According to PBE0-D3(BJ)//ωB97X-D3(BJ), the vapor-phase ligand metathesis of Hf(CH3O)4 with GeH4 giving HfH(CH3O)3 and GeH3OCH3 (remark: not checked against measurements) has a heat of reaction ΔH at 298 K of 139.9 kJ/mol.